Calculated properties

Compound	System	Theory	Remark	Lower limit of log10 of the uptake rate on TiN(100) over that on SiO2 (150 °C)	Lower limit of log10 of the uptake rate on TiN(100) over that on SiO2 (250 °C)	Lower limit of log10 of the uptake rate on TiN(100) over that on SiO2 (350 °C)	Upper limit of log10 of the uptake rate on TiN(100) over that on SiO2 (150 °C)	Upper limit of log10 of the uptake rate on TiN(100) over that on SiO2 (250 °C)	Upper limit of log10 of the uptake rate on TiN(100) over that on SiO2 (350 °C)
bare TiN(100) versus amorphous SiO2 with 4.1 OH per nm²	initial uptake of bis(cyclopentadienyl)ruthenium after the inhibitor butanal (100 Pa; a layer with a one-molecule gap in each cell wherever it stays), precursor at 10 Pa	transition-state theory on rev-vdW-DF2//r²SCAN+rVV10 (no better than guessing on published processes)	this method missed its lab check on sticking probabilities; first steps on ideal surfaces, not a film's selectivity; one patch of a glass that a learned potential made; the limits are for a further step that takes 1 s or no time; the slab has a lower form; this approach missed its lab check on selectivity; uptake on TiN(100) is rough	-23.3	-19.7	-18.4	-19.6	-16.5	-14.5